Computed values

We ran DD-r²SCAN on a H interstitial neighboring O substituting for N in gallium nitride (GaN) (spin magnetic moments of 0 and 1 μB in charge states +2 and +1, respectively, metastable in charge state +2) (remark: one charge is never the lowest (negative U); the pair isn't bound at some charges; such values missed their lab check) and found that its vertical photoionisation energy for electron release from charge state +1 is 1.78 eV and its vertical emission energy for radiative hole capture at charge state +1 is 1.91 eV.
We ran r2SCAN meta-GGA on a H interstitial neighboring an O monovacancy in α-quartz silica (spin magnetic moments of 1 and 0 μB in charge states 0 and -1, respectively, metastable in charge state 0) (remark: one charge is never the lowest (negative U); such energies were too low in their lab check) and found that its vertical photoionisation energy for electron release from charge state -1 is 4.35 eV and its vertical emission energy for radiative hole capture at charge state -1 is 2.26 eV.
We ran DD-r²SCAN on B substituting for Be in bromellite (beryllium oxide) (spin magnetic moments of 0 and 1 μB in charge states -3 and -4, respectively, metastable in charge state -4) (remark: the same atoms are lower as another defect; an unsure charge correction; such values missed their lab check) and found that its vertical photoionisation energy for electron release from charge state -4 is 3.64 eV and its vertical emission energy for radiative hole capture at charge state -4 is 8.07 eV.
We ran HSE06 hybrid DFT on an O monovacancy neighboring N substituting for O in baddeleyite-type hafnium oxide (on O bonded to 3 Hf at 2.08 Å on average and O bonded to 3 Hf at 2.08 Å on average, magnetization 0 μB per cell at charge +3 and 1 μB per cell at charge +2, not the lowest-energy form at charge +3) (remark: a lower electronic state was found; one charge is never the lowest (negative U); the host also self-traps holes; such energies were too low in their lab check) and found that its optical ionization energy (vertical) for hole detrapping from charge +3 is 4.97 eV.
When Sr substituting for La in hexagonal lanthanum oxide (overall spin moment 1 μB when the defect charge is 0, 0 μB when it is -1) is calculated with DD-r²SCAN (remark: the same atoms are lower as another defect; the host also self-traps holes; such values missed their lab check), the optical ionization energy (vertical) for hole detrapping from charge 0 is 2.12 eV.
We ran HSE06 hybrid DFT on C substituting for O in monoclinic zirconia (No. 14) (4-coordinate O site, mean O–Zr bond length 2.21 Å, spin-only moments 0 μB (charge 0) and 1 μB (charge -1), charge 0 in a higher-lying local minimum) (remark: one charge is never the lowest (negative U); a lower electronic state was found; such energies were too low in their lab check) and found that its vertical photoionisation energy for electron release from charge state -1 is 4.43 eV.
When a C self-interstitial neighboring S substituting for C in 4H-silicon carbide (No. 186) (C(h) site, total magnetization 0 μ_B (q = 0) and 1 μ_B (q = -1)) is calculated with HSE06 hybrid DFT (remark: it has rearranged away from the named sites; such energies were too low in their lab check), the vertical photoionisation energy for electron release from charge state -1 is 0.60 eV and the vertical emission energy for radiative hole capture at charge state -1 is 2.54 eV.
When W substituting for In neighboring F substituting for O in monoclinic IGZO (InGaZnO4) (No. 10) (ordered cation arrangement, In site coordinated by 6 O (mean bond 2.19 Å), O site coordinated by 1 Ga + 3 In (mean bond 2.15 Å), magnetization 1 μB in the +3 charge state and 2 μB in the +2 charge state) is calculated with r2SCAN meta-GGA (remark: the pair isn't bound at some charges; such energies were too low in their lab check), the vertical photoionisation energy for electron release from charge state +2 is 1.17 eV and the vertical emission energy for radiative hole capture at charge state +2 is 0.62 eV.
We ran HSE06 hybrid DFT on Na on In's site in bixbyite In2O3 (Ia-3) (on the In site with 6 O neighbours at a mean 2.19 Å, net spin 1 μB at charge +1 and 0 μB at charge 0) (remark: the same atoms are lower as another defect; the host also self-traps holes; such energies were too low in their lab check) and found that its optical ionization energy (vertical) for hole detrapping from charge +1 is 1.59 eV.
When Al on C's site next to interstitial H in C (Fd-3m) (net spin 0 μB at charge 0 and 1 μB at charge -1) is calculated with r2SCAN meta-GGA (remark: the pair isn't bound at some charges; such energies were too low in their lab check), the vertical photoionisation energy for electron release from charge state -1 is 2.29 eV and the vertical emission energy for radiative hole capture at charge state -1 is 2.07 eV.
We ran r2SCAN meta-GGA on a N monovacancy neighboring Ti substituting for Si in beta-silicon nitride (N sublattice position coordinated by 3 Si atoms, mean separation 1.74 Å, total spin magnetization 1 μB (charge state -2), 2 μB (charge state -3)) (remark: the spin is unsure; such energies were too low in their lab check) and found that its vertical photoionisation energy for electron release from charge state -3 is 0.78 eV and its vertical emission energy for radiative hole capture at charge state -3 is 4.20 eV.
When a H interstitial neighboring Sc substituting for Hf in HZO (HfZrO4) (No. 7) (spin magnetic moments of 1 and 0 μB in charge states +1 and 0, respectively, metastable in charge state +1) is calculated with r2SCAN meta-GGA (remark: one charge would lose its carrier to a band; the host also self-traps holes; such energies were too low in their lab check), the optical ionization energy (vertical) for hole detrapping from charge +1 is 0.81 eV.
We ran HSE06 hybrid DFT on Ni substituting for Y in cubic yttrium oxide (No. 206) (6-coordinate Y site, mean Y–O bond length 2.28 Å, spin-only moments 2 μB (charge -1) and 1 μB (charge -2), charge -2 in a higher-lying local minimum) (remark: such energies were too low in their lab check) and found that its vertical photoionisation energy for electron release from charge state -2 is 2.75 eV.
We ran r2SCAN meta-GGA on Zn on Ga's site next to interstitial H in β-Ga2O3 (C2/m) (on the Ga site with 4 O neighbours at a mean 1.84 Å, net spin 1 μB at charge +1 and 0 μB at charge 0) (remark: the host also self-traps holes; such energies were too low in their lab check) and found that its optical ionization energy (vertical) for hole detrapping from charge +1 is 0.91 eV.